r2SCAN meta-GGA predicts that BaSrZr2O6 (barium strontium zirconium oxide) [P4/mmm] (shear strain of +5.4% between the [100] and [001] directions) has a mean distance to the nearest neighbour of 2.251 Å, a shortest distance from O to its first shell of neighbours of 2.089 Å and a longest distance from O to its first shell of neighbours of 2.090 Å.